Simulation summary

| Compound | Symmetry | Functional | Drude plasma frequency [eV] | √⟨v_F²⟩ [×10⁵ m/s] | ρλ [×10⁻¹⁶ Ω m²] | Smallest principal plasma frequency [eV] | Largest principal plasma frequency [eV] | Product of bulk resistivity and mean free path (ρ0λ) along the optimal axis [×10⁻¹⁶ Ω m²] |
|---|---|---|---|---|---|---|---|---|
| tetragonal MoPd5Au4 | P4/mmm | r2SCAN | 5.63 | 6.11 | 10.2 | 4.01 | 6.29 | 8.04 |